We ran rev-vdW-DF2 on ordered AlSe₀.₅S₀.₅ (space group R3m, no. 160) and found that its bulk modulus B is 32 GPa.
We ran PET-OMat-S (machine-learned potential) on V₄Co₅P₅ (vanadium cobalt phosphide) (space group I4̄, no. 82) and found that its bulk modulus B is 179 GPa.
When Al2 O5 Si1 (space group Cmcm, no. 63) is calculated with r²SCAN, the bulk modulus B is 237 GPa. In the lab, Al2 O5 Si1 (sillimanite, Pnma) shows a bulk modulus of 171.37 GPa (single crystal, 298 K, adiabatic, Hill average from single-crystal elastic constants, Brillouin scattering).
When Nb₃Zn₂ intermetallic (space group I4/mmm, no. 139) is calculated with PET-MAD-S 1.6 (machine-learned potential), the bulk modulus B is 122 GPa.
We ran PET-OMAD-S (machine-learned potential) on NaCu₂LaAs₂ (sodium copper lanthanum arsenide) (space group P3̄m1, no. 164) and found that its bulk modulus B is 48 GPa.
When RuGa₂ intermetallic (space group P4/mmm, no. 123) is calculated with GGA-PBEsol, the bulk modulus B is 129 GPa.
We ran MACE-MPA-0 (machine-learned potential) on Co₆Pd₂Sn₃Sb (cobalt palladium tin antimonide) (space group Pmm2, no. 25) and found that its bulk modulus B is 110 GPa.
We ran GGA-PBEsol on Mg1 Mn1 O6 Te1 (space group P312, no. 149) (remark: not the ground state) and found that its bulk modulus B is 131 GPa.
When Zr₂CoAs₂ (zirconium cobalt arsenide) (space group P6₃/mmc, no. 194) is calculated with SevenNet-l3i5 (machine-learned potential), the bulk modulus B is 152 GPa.
We ran PET-OMat-S (machine-learned potential) on TiTaCo₆ intermetallic (space group Fm3̄m, no. 225) and found that its bulk modulus B is 210 GPa.
When Fe3Co2Pt4Ni3 (space group P2/m) is calculated with EAM (force field), the bulk modulus B is 192 GPa.
We ran PET-MAD-S 1.6+D3(BJ) (machine-learned potential) on B1 Ga1 N2 (space group P4̄m2, no. 115) and found that its bulk modulus B is 278 GPa.
We ran MACE-MPA-0 (machine-learned potential) on Ru₂RhAl₄ intermetallic (space group R3̄m, no. 166) and found that its bulk modulus B is 162 GPa.
When Ru2PtNiAl4 (space group P4mm) is calculated with HSE, the bulk modulus B is 202 GPa.
When FePt₃ intermetallic (space group R3̄m, no. 166) (using the MoPt₃ cell parameters) is calculated with GGA-PBEsol, the bulk modulus B is 197 GPa.
When Mg2AgAu3Cu10 (space group Cm) is calculated with PET-MAD-S 1.6 (machine-learned potential), the bulk modulus B is 110 GPa.
We ran PET-OMat-S (machine-learned potential) on Fe₆CoPtNi₄ intermetallic (space group Amm2, no. 38) and found that its bulk modulus B is 168 GPa.
When SrPdNiAl₅ intermetallic (space group Imm2, no. 44) is calculated with PET-OMat-S (machine-learned potential), the bulk modulus B is 74 GPa.
We ran EAM (force field) on Co3Ag2Cu (space group C2/m) and found that its bulk modulus B is 144 GPa.
When ordered CdS₀.₂Se₀.₂Te₀.₆ (space group R3m, no. 160) is calculated with Stillinger-Weber (force field), the bulk modulus B is 48 GPa.
We ran SevenNet-0 (machine-learned potential) on MgSnF6 (space group P-31c) and found that its bulk modulus B is 29 GPa.
When Fe₄Co₃Ni intermetallic (space group Pmmm, no. 47) is calculated with EAM (force field), the bulk modulus B is 172 GPa.
When NbSi3C4 (space group R3m) is calculated with SevenNet-l3i5 (machine-learned potential), the bulk modulus B is 188 GPa.
When Mn1 Si1 Te4 Tl2 (space group I4̄2m, no. 121) is calculated with SevenNet-l3i5 (machine-learned potential), the bulk modulus B is 21 GPa.
We ran GGA-PBEsol on KInI3 (space group R-3) and found that its bulk modulus B is 14 GPa.
We ran SevenNet-l3i5 (machine-learned potential) on LaCu intermetallic (space group P6₃/mmc, no. 194) (remark: doubtful: it relaxed to a cell whose proportions differ from the given one's by over 8%) and found that its bulk modulus B is 45 GPa.
We ran EAM (force field) on Cu5Pt7 (space group P3m1) and found that its bulk modulus B is 185 GPa.
When Li2Y2SiS6 (space group Cc) is calculated with GGA-PBEsol, the bulk modulus B is 42 GPa.
When Cl1 Hg1 I1 (space group P2₁/m, no. 11) is calculated with rev-vdW-DF2, the bulk modulus B is 11 GPa.
We ran PET-MAD-S 1.6 (machine-learned potential) on Al6 As3 Ga1 P4 (space group R3m, no. 160) and found that its bulk modulus B is 74 GPa.
When MnCoF₆ (manganese cobalt fluoride) (space group R3̄, no. 148) is calculated with GGA-PBEsol (remark: not the ground state), the bulk modulus B is 30 GPa.
We ran GGA-PBEsol on La1 Na2 Sb1 Se4 (space group P2/m, no. 10) and found that its bulk modulus B is 38 GPa.